DFT results

* bimolecular surface step between Mo(acac)* and H* on Mo(111) that yields Mo* + Hacac*, Hacac: acetylacetone (enol), acac: acetylacetonate: RPBE//rev-vdW-DF2 (remark: the saddle is only one stage's, and another may be higher; DFT didn't follow the whole path) activation barrier from reactants adsorbed at infinite separation 2.06 eV
* the reaction Ir(EtCp)(chd)* + O* → Ir(EtCp)* + cyclo[CH(O)CHCH2CH2CHCH]* on Ir(211) precovered with 7.7 O per nm², 1.82 nm² cell, chd: 1,3-cyclohexadiene: RPBE//rev-vdW-DF2 (remark: an adsorbate's ring lies on the surface, and has nearly left its metal; the barrier may be too high, as the path starts above the reactants' lowest state; the path may rise further; only an estimate, as no saddle converged; further bonds break past the saddle) activation barrier from reactants adsorbed at infinite separation 0.46 eV
* surface step Rh(CH₂CHCHCH₂)* + O* → Rh* + CH₂CHCH(CH₂)O* on the Rh(100) surface: rev-vdW-DF2 (remark: this method missed its lab check; an earlier saddle may be higher) activation barrier from reactants adsorbed at infinite separation 1.82 eV